Calculations on Cs6MgGe6Si2 in Fmm2 (temperature: 300, carriers: electrons, doping: 19) with DFT (r2SCAN) yield a ratio of the best axis's peak power factor with electrons at 300 K by AMSET to the worst axis's at that doping of 1.6, a peak figure of merit with electrons at 300 K for an assumed lattice of 0.17, an electrons' deformation potential of 1.6 eV, an electronic permittivity, as AMSET was given it of 5.9, a static permittivity, as AMSET was given it of 10.2 and a polar phonon's effective energy of 11 meV.